{"compound": "(0001)-oriented Ru with a (2×2) superstructure of hcp-bound O (one O per four surface Ru atoms)", "system": "HfCl4 adsorbed on a full inhibitor layer of butanethiol (bound by BuSH → C4H9S* + ½ H2; 5.7 per nm²), less one molecule per cell,, slab cell with a surface area of 1.76 nm²", "method": "r2SCAN+rVV10", "remark": "the reference layer relaxed to a lower form", "shortest distance from the molecule's Hf to an inhibitor's H [Å]": 2.84, "height of the precursor's Hf above the undisturbed layer's top heavy atom [Å]": 2.4, "net Bader charge of the adsorbed molecule [e]": 0.00}
{"compound": "aminated monoclinic HfO₂(001) with 3.8 × 10¹⁴ cm⁻² bridging NH₂ and 3.8 × 10¹⁴ cm⁻² bridging OH", "system": "reaction MoO2Cl2 → MoO2Cl* + Cl*, A = 1.06 nm², P = 10 Pa", "method": "transition-state theory on ωB97M-V//r2SCAN+rVV10", "remark": "r2SCAN+rVV10 missed its lab check on sticking probabilities; a lower path may exist; the product can fall back, so it assumes a further step that takes 1 s; the slab has a lower form", "log10 of the net rate per site in s⁻¹, ignoring competing reactions (150 °C)": -4.2, "log10 of the net rate per site in s⁻¹, ignoring competing reactions (250 °C)": -3.4, "log10 of the net rate per site in s⁻¹, ignoring competing reactions (350 °C)": -2.9, "log10 of the net rate per site in s⁻¹, ignoring competing reactions (450 °C)": -3.2}
{"compound": "non-crystalline SiO₂ with 4.1 surface OH groups per square nanometer", "system": "reaction Ru(tmm)(CO)3 → Ru(tmm)(CO)2* + CO (Ru(tmm)(CO)3 = tricarbonyl(trimethylenemethane)ruthenium) at a full inhibitor layer of 1,3-diisopropylimidazol-2-ylidene (bound by IiPr + H* → C9H17N2*; 0.7 per nm²), slab cell with a surface area of 1.45 nm²", "method": "ωB97M-V//r2SCAN+rVV10", "remark": "not checked against measurements; an unconfirmed saddle; one patch of a glass that a learned potential made; the slab has a lower form", "transition-state energy (relative to the separated reactants) [eV]": 1.02, "activation barrier (from the adsorbed state) [eV]": 1.74, "shift of the transition-state energy by the inhibitor (inhibited less uninhibited surface, each at its best site) [eV]": 0.19}
{"compound": "bare TiN(100) slab", "system": "reaction [C6H5N]H* + Mn(iPr-amd)2 → [C6H5N]Mn(iPr-amd)* + HiPr-amd (Mn(iPr-amd)2 = bis(N,N'-diisopropylacetamidinato)manganese) at a full inhibitor layer of aniline (bound by aniline → C6H6N* + ½ H2; 4.5 per nm²), A = 1.78 nm², P = 10 Pa", "method": "transition-state theory on optB88-vdW//r2SCAN+rVV10", "remark": "not checked against measurements; a structure isn't fully relaxed; from a constrained structure, not a true saddle; the final products' energy is unknown; with estimated vibrations", "log10 of the net rate per site in s⁻¹, ignoring competing reactions (150 °C)": -56.8, "log10 of the net rate per site in s⁻¹, ignoring competing reactions (250 °C)": -46.9, "log10 of the net rate per site in s⁻¹, ignoring competing reactions (350 °C)": -40.1}
{"compound": "bare W(110) slab", "system": "reaction Si(OH)(OtBu)3 → Si(OtBu)3* + OH* (Si(OH)(OtBu)3 = tris(tert-butoxy)(hydroxy)silane) at a full inhibitor layer of aniline (bound by aniline → C6H6N* + ½ H2; 2.7 per nm²), A = 1.48 nm², P = 10 Pa", "method": "transition-state theory on rev-vdW-DF2//r2SCAN+rVV10", "remark": "not checked against measurements; from a constrained structure, not a true saddle; with estimated vibrations", "log10 of the rate constant of the reaction from the adsorbed state in s⁻¹ (250 °C)": -4.3}
{"compound": "bare Cu(111) slab", "system": "reaction [C2H3O2]* + HfCp2Me2 → Me* + [C2H3O2]Hf(C5H5)2Me* (HfCp2Me2 = bis(cyclopentadienyl)dimethylhafnium) at a full inhibitor layer of acetic acid (bound by AcOH → C2H3O2* + ½ H2; 6.7 per nm²), A = 1.48 nm², P = 10 Pa", "method": "transition-state theory on rev-vdW-DF2//r2SCAN+rVV10", "remark": "not checked against measurements; a product has no bond to the surface, and might desorb; with estimated vibrations", "log10 of the reverse rate constant in s⁻¹ (250 °C)": -8.2}